Computed values

crystal	space group	system	theory	V/N [Å3/atom]
rhombohedral Ga<sub>2</sub>InN<sub>3</sub>	R3, #146	-	r²SCAN	12.8
monoclinic Sn<sub>5</sub>Ge<sub>4</sub>Si	Cm, #8	uniaxial strain ∥ [010]: +2%	r²SCAN	28.6
InGaAsSb	Pmm2	-	PET-MAD-S 1.6 (machine-learned potential)	28.6
Mg2Zn3O5	Imm2	+1% biaxial strain in the (010) plane	MACE-MPA-0+D3(BJ) (machine-learned potential)	12.2